Simulation summary

At the transition-state theory with Eckart tunneling on ωB97M-V//ωB97X-D3(BJ) level, the exchange reaction Pt(CH3)2(CO)2(g) + BH3(g) → PtH(CH3)(CO)2(g) + BH2CH3(g) (remark: not checked against measurements; overstated, as the saddle lies below the reactants) shows a log10 of the rate constant in cm³ molecule⁻¹ s⁻¹ (100 °C, high-pressure limit) of -15.0, a log10 of the rate constant in cm³ molecule⁻¹ s⁻¹ (200 °C, high-pressure limit) of -14.7, a log10 of the rate constant in cm³ molecule⁻¹ s⁻¹ (300 °C, high-pressure limit) of -14.5 and a log10 of the rate constant in cm³ molecule⁻¹ s⁻¹ (400 °C, high-pressure limit) of -14.3. According to transition-state theory with Eckart tunneling on r2SCAN-D4//ωB97X-D3(BJ) (ωB97X-V for some structures), the gas-phase reaction MoOCl4 + Si(OH)2(OSiH3)2 → Mo(OSi(OH)(OSiH3)2)(OH)Cl4 (second reactant: a molecular model of a geminal silanol; surface modeled: silica) (remark: not checked against measurements) has a log10 of the rate constant in cm³ molecule⁻¹ s⁻¹ (100 °C, high-pressure limit) of -25.7, a log10 of the rate constant in cm³ molecule⁻¹ s⁻¹ (200 °C, high-pressure limit) of -23.8, a log10 of the rate constant in cm³ molecule⁻¹ s⁻¹ (300 °C, high-pressure limit) of -22.5 and a log10 of the rate constant in cm³ molecule⁻¹ s⁻¹ (400 °C, high-pressure limit) of -21.6.